Crystal  Space group  System  Functional  Remark  Result  lab value
LiCrSSe  R3m, no. 160  neutral interstitial Li, 28-atom cell  DFT (PBE)  -  displacement d_max of the most displaced host atom 0.434 angstrom  -
(110)-oriented zinc-blende CdS surface  F-43m, no. 216  6.2 Å film  DFT (PBEsol)  -  calculated band gap Eg 1.75 eV  bulk CdS (sphalerite, F-43m): band gap 2.4 eV
HfCoNiSi2  C2/m, no. 12  -  WC  -  mean atomic volume 13.2 Å^3/atom  -
(001)-oriented t-LaNbO4 surface  -  8.8 Å film  DFT (PBEsol)  -  E_vac − E_CBM 2.95 eV  -
Li3FeF6  P-31m, no. 162  neutral Li vacancy (site 1 of 2), 30-atom cell, from the pure elements  WC  doubtful: it includes the strain energy of another functional's geometry  energy of formation 5.05 eV  -
Hf3Zr2N5  C2/m, no. 12  O-for-N substitution (site 2 of 3), 1 in 15  DFT-LDA  -  DOS near EF (about ±0.4 eV) 0.318 states/eV per atom  -
HfZrTaSe6  -  sheet  DFT (PBEsol)  -  work function Φ 5.01 eV  -
FeCoB2  Amm2  -  DFT (PBE)  -  lowest optical phonon frequency at Γ (imaginary shown as negative) 206.4 cm-1  -
In2GeSiO7  Cm, no. 8  -  DFT (PBEsol)  -  average electron effective mass 0.29 m_0  -
(110)-oriented L21 TiRu2Al surface  -  12.8 Å film  DFT (PBE)  doubtful: it includes the strain energy of another functional's geometry  γ_surf 2.37 J/m2  -
LiSbTe2  P-42_1m, no. 113  Se-for-Te substitution, 1 in 16  DFT (PBEsol)  doubtful  substitution energy E_sub -0.36 eV  -
W3VS8  Pmm2  -  PBE+D3(BJ)  -  calculated band gap Eg 0.00 eV  -